crystal	symmetry	method	result
Cu4SnP10 (copper tin phosphide)	R3m, no. 160	r²SCAN	mean Bader atomic volume of copper 15.2 Å3; mean Bader atomic volume of tin 23.5 Å3; mean Bader atomic volume of phosphorus 18.7 Å3
ZrCoGe3 (zirconium cobalt germanide)	Pbcm, no. 57	r²SCAN	mean Bader atomic volume of zirconium 14.2 Å3; mean Bader atomic volume of cobalt 11.8 Å3; mean Bader atomic volume of germanium 18.4 Å3
SrEr2O4 (strontium erbium oxide)	Pnma, no. 62	r²SCAN	mean Bader atomic volume of strontium 16.1 Å3; mean Bader atomic volume of erbium 12.6 Å3; mean Bader atomic volume of oxygen 14.5 Å3
Sr2CuTaO6 (strontium copper tantalum oxide)	Fm-3m, no. 225	r²SCAN	mean Bader atomic volume of strontium 15.7 Å3; mean Bader atomic volume of copper 7.3 Å3; mean Bader atomic volume of tantalum 8.7 Å3; mean Bader atomic volume of oxygen 12.4 Å3
Sr2ZnBiN (strontium zinc bismuth nitride)	P4/mmm, no. 123	r²SCAN	mean Bader atomic volume of strontium 19.2 Å3; mean Bader atomic volume of zinc 18.5 Å3; mean Bader atomic volume of bismuth 46.4 Å3; mean Bader atomic volume of nitrogen 17.7 Å3
BaCeUS6 (barium cerium uranium sulfide)	P-31c, no. 163	r²SCAN+rVV10	mean Bader atomic volume of barium 28.7 Å3; mean Bader atomic volume of cerium 18.7 Å3; mean Bader atomic volume of uranium 17.4 Å3; mean Bader atomic volume of sulfur 33.5 Å3
YCr2Mn10 intermetallic	Cmcm, no. 63	r²SCAN	mean Bader atomic volume of yttrium 15.9 Å3; mean Bader atomic volume of chromium 15.4 Å3; mean Bader atomic volume of manganese 16.3 Å3
MgNpBr6 (magnesium neptunium bromide)	C2/m, no. 12	r²SCAN+rVV10	mean Bader atomic volume of magnesium 6.0 Å3; mean Bader atomic volume of neptunium 19.4 Å3; mean Bader atomic volume of bromine 37.3 Å3
Mg5Pt2AgIn2 intermetallic	P4/mbm, no. 127	r²SCAN	mean Bader atomic volume of magnesium 6.9 Å3; mean Bader atomic volume of platinum 34.2 Å3; mean Bader atomic volume of silver 36.6 Å3; mean Bader atomic volume of indium 28.2 Å3
Ga2Cr4CN	P-3m1, no. 164	r²SCAN	mean Bader atomic volume of chromium 9.9 Å3; mean Bader atomic volume of gallium 16.9 Å3; mean Bader atomic volume of carbon 10.0 Å3; mean Bader atomic volume of nitrogen 9.8 Å3
Y2Zn3Si	Pmc21	r²SCAN	mean Bader atomic volume of yttrium 16.1 Å3; mean Bader atomic volume of zinc 19.8 Å3; mean Bader atomic volume of silicon 25.5 Å3
Sc3Ni2 intermetallic	P-3m1, no. 164	r²SCAN	mean Bader atomic volume of scandium 12.8 Å3; mean Bader atomic volume of nickel 26.4 Å3